Calculated properties

ωB97M-V//ωB97X-D3(BJ) predicts that the reaction RhFCl<sub>2</sub>(g) + e⁻ → RhFCl(g) + Cl⁻(g) (remark: not checked against measurements) has a thermochemical threshold energy at 0 K of -1.71 eV.

r²SCAN-D4//ωB97X-D3(BJ) gives the gas-phase dissociative electron attachment e⁻ + HfCp2Br2 → HfCp2Br⁻ + Br (remark: not checked against measurements) a thermochemical threshold energy at 0 K of 3.42 eV.

PBE0-D3(BJ)//ωB97X-D3(BJ) predicts that dissociative electron attachment to gas-phase TiClBr yielding TiBr⁻ + Cl (remark: not checked against measurements) has a thermochemical threshold energy at 0 K of 3.90 eV.

ωB97M-V//ωB97X-D3(BJ) gives the gas-phase dissociative ionization e⁻ + FeCpH → FeCp + H⁺ + 2 e⁻ (remark: not checked against measurements; a ground state's spin is unsure) a thermochemical threshold energy at 0 K of 16.73 eV.

ωB97M-V//ωB97X-D3(BJ) predicts that the electron-induced breakup of a free Nb(SH) molecule into atomic niobium, the SH⁺ cation and 2 outgoing electrons (remark: not checked against measurements) has a thermochemical threshold energy at 0 K of 13.90 eV.

ωB97M-V//ωB97X-D3(BJ) gives the gas-phase dissociative ionization e⁻ + HiPr-amd → (CH3)2CHNHC(CH3)NC(CH3)2 + H⁺ + 2 e⁻ (parent molecule: N,N'-diisopropylacetamidine) a thermochemical threshold energy at 0 K of 17.17 eV.

r²SCAN-D4//ωB97X-D3(BJ) predicts that fragmentation of a free InBr molecule into atomic indium and the Br⁻ anion upon electron capture (remark: not checked against measurements) has a thermochemical threshold energy at 0 K of 0.61 eV.

r²SCAN-D4//ωB97X-D3(BJ) gives Cl⁻ formation from gaseous La(SiH<sub>3</sub>)Cl<sub>2</sub> by electron-induced ion-pair dissociation, leaving La(SiH<sub>3</sub>)Cl⁺ (remark: not checked against measurements) a thermochemical threshold energy at 0 K of 7.47 eV.

ωB97M-V//ωB97X-D3(BJ) gives the gas-phase DEA reaction MoH(CO)₂ + e⁻ → Mo(CO)₂⁻ + H (remark: not checked against measurements; unsure, as CCSD(T) disagrees) a thermochemical threshold energy at 0 K of 1.76 eV.

PBE0-D3(BJ)//ωB97X-D3(BJ) gives the gas-phase dissociative electron attachment e⁻ + HfCp2Me → HfCp2⁻ + CH3 (remark: not checked against measurements) a thermochemical threshold energy at 0 K of 2.80 eV.

ωB97M-V//ωB97X-D3(BJ) predicts that the reaction AlBrI(g) + e⁻ → AlI(g) + Br⁻(g) (remark: not checked against measurements) has a thermochemical threshold energy at 0 K of -1.02 eV.

ωB97M-V//ωB97X-D3(BJ) gives the gas-phase dissociative ionization e⁻ + Si2H5Cl → SiH2Cl + SiH3⁺ + 2 e⁻ (parent molecule: chlorodisilane) (remark: not checked against measurements) a thermochemical threshold energy at 0 K of 11.26 eV.

ωB97M-V//ωB97X-D3(BJ) gives the gas-phase dissociative ionization e⁻ + MoH2F2 → MoHF2 + H⁺ + 2 e⁻ (remark: not checked against measurements; a ground state's spin is unsure) a thermochemical threshold energy at 0 K of 16.03 eV.

r²SCAN-D4//ωB97X-D3(BJ) predicts that the reaction CrO<sub>2</sub>Br<sub>2</sub>(g) + e⁻ → CrO<sub>2</sub>Br(g) + Br⁻(g) (remark: not checked against measurements; the double hybrid and the other functionals disagree) has a thermochemical threshold energy at 0 K of -0.46 eV.

ωB97M-V//ωB97X-D3(BJ) predicts that the gas-phase dissociative electron attachment e⁻ + PO2I → PO2 + I⁻ (remark: not checked against measurements) has a thermochemical threshold energy at 0 K of -0.82 eV.

PBE0-D3(BJ)//ωB97X-D3(BJ) gives the gas-phase dissociative ionization e⁻ + Zn(NEt2)2 → Zn(NEt2)⁺ + NEt2 + 2 e⁻ (remark: not checked against measurements) a thermochemical threshold energy at 0 K of 9.95 eV.

ωB97M-V//ωB97X-D3(BJ) gives the gas-phase dissociative electron attachment e⁻ + TiCp → Ti + Cp⁻ (remark: not checked against measurements; a ground state's spin is unsure) a thermochemical threshold energy at 0 K of 1.60 eV.

PBE0-D3(BJ)//ωB97X-D3(BJ) gives the gas-phase dissociative ionization e⁻ + PH2(OiPr) → PH2 + OiPr⁺ (rearranged) + 2 e⁻ (remark: not checked against measurements) a thermochemical threshold energy at 0 K of 8.88 eV.

B2GP-PLYP-D3(BJ)//ωB97X-D3(BJ) predicts that the SiF(NH<sub>2</sub>)<sub>2</sub>⁺ + NH<sub>2</sub>⁻ channel in the electron-impact ion-pair dissociation of gas-phase SiF(NH<sub>2</sub>)<sub>3</sub> (remark: not checked against measurements) has a thermochemical threshold energy at 0 K of 10.49 eV.

B2GP-PLYP-D3(BJ)//ωB97X-D3(BJ) gives the gas-phase ion-pair formation e⁻ + POF3 → PF3⁺ + O⁻ + e⁻ (remark: not checked against measurements) a thermochemical threshold energy at 0 K of 15.38 eV.

PBE0-D3(BJ)//ωB97X-D3(BJ) predicts that the gas-phase dissociative electron attachment e⁻ + InMe2(NC4H8) → InMe(NC4H8) + CH3⁻ (ligand: pyrrolidino) (remark: not checked against measurements) has a thermochemical threshold energy at 0 K of 2.71 eV.

ωB97M-V//ωB97X-D3(BJ) predicts that the gas-phase ion-pair formation e⁻ + MoCpCl(CO)2 → MoCl(CO)2⁺ + Cp⁻ + e⁻ (remark: not checked against measurements; a ground state's spin is unsure) has a thermochemical threshold energy at 0 K of 9.99 eV.

r²SCAN-D4//ωB97X-D3(BJ) predicts that the gas-phase dissociative ionization e⁻ + MoCpH → MoCp + H⁺ + 2 e⁻ (remark: not checked against measurements; a ground state's spin is unsure) has a thermochemical threshold energy at 0 K of 16.59 eV.

ωB97M-V//ωB97X-D3(BJ) predicts that the Mo⁻ + S channel of DEA to gaseous MoS (remark: not checked against measurements) has a thermochemical threshold energy at 0 K of 3.03 eV.

PBE0-D3(BJ)//ωB97X-D3(BJ) gives the gas-phase dissociative ionization e⁻ + ZrCpH2 → ZrH2⁺ + Cp + 2 e⁻ (remark: not checked against measurements) a thermochemical threshold energy at 0 K of 11.62 eV.

PBE0-D3(BJ)//ωB97X-D3(BJ) gives the gas-phase ion-pair formation e⁻ + GaMe2(CH2Ph) → GaMe(CH2Ph)⁺ + CH3⁻ + e⁻ (remark: not checked against measurements) a thermochemical threshold energy at 0 K of 8.94 eV.

CCSD(T)//ωB97X-D3(BJ) predicts that O⁻ formation from gaseous CH<sub>2</sub>CHO by electron-induced ion-pair dissociation, leaving C<sub>2</sub>H<sub>3</sub>⁺ (parent molecule: vinoxy radical) (remark: not checked against measurements) has a thermochemical threshold energy at 0 K of 12.60 eV.

r²SCAN-D4//ωB97X-D3(BJ) predicts that the gas-phase ion-pair formation e⁻ + NiI2 → NiI⁺ + I⁻ + e⁻ (remark: not checked against measurements; a ground state's spin is unsure) has a thermochemical threshold energy at 0 K of 8.12 eV.

B2GP-PLYP-D3(BJ)//ωB97X-D3(BJ) gives the gas-phase dissociative ionization e⁻ + SnMe3(SiCl3) → SnMe3⁺ + SiCl3 + 2 e⁻ (remark: not checked against measurements) a thermochemical threshold energy at 0 K of 9.37 eV.

r²SCAN-D4//ωB97X-D3(BJ) gives the gas-phase dissociative ionization e⁻ + Ge(allyl)Me3 → GeMe3⁺ + allyl + 2 e⁻ (remark: not checked against measurements) a thermochemical threshold energy at 0 K of 8.83 eV.

ωB97M-V//ωB97X-D3(BJ) predicts that the gas-phase DEA process e⁻ + V(NH<sub>2</sub>) → V + NH<sub>2</sub>⁻ (remark: not checked against measurements; a ground state's spin is unsure) has a thermochemical threshold energy at 0 K of 2.66 eV.

PBE0-D3(BJ)//ωB97X-D3(BJ) gives the gas-phase dissociative electron attachment e⁻ + Nb(NMe2)3 → Nb(NMe2)2⁻ + NMe2 (remark: not checked against measurements) a thermochemical threshold energy at 0 K of 3.10 eV.